DFT results

With PBEsol, we obtain for C7 Sn1 (No. 215) a mean atomic volume of 8.0 Å³/atom.
Calculations on CaSn4O9 (C2) with HSE06 yield a mean atomic volume of 15.1 Å³/atom.
With PBEsol, we obtain for Ba4Se3Te (I4/mmm) a mean atomic volume of 37.1 Å³/atom.
Calculations on Y6As5Bi (C2/m) with r²SCAN yield a mean atomic volume of 25.8 Å³/atom.
With PBEsol, we obtain for Mg1 Se2 Te1 Zn2 (No. 36) a mean atomic volume of 25.5 Å³/atom.
Calculations on Au1 In1 S1 Se1 (No. 8) with GAM (remark: doubtful: this method may have relaxed the cell to another structure than the given one) yield a mean atomic volume of 29.9 Å³/atom.
With EAM (force field), we obtain for Ag1 Co3 Cu3 (No. 8) a mean atomic volume of 12.5 Å³/atom.
Calculations on Al1 V5 (No. 65) with PBEsol yield a mean atomic volume of 13.3 Å³/atom.
With r²SCAN+D3(BJ), we obtain for Hg4 S3 Se1 (No. 6) a mean atomic volume of 25.4 Å³/atom.
With PBEsol, we obtain for Hf3ZrZn2In5 (Pm) a mean atomic volume of 20.0 Å³/atom.
With r²SCAN, we obtain for TaCo2Al5 (P2/m) a mean atomic volume of 14.0 Å³/atom.
Calculations on Cu1 Ni2 Ti5 (No. 139) with HSE06 yield a mean atomic volume of 14.4 Å³/atom.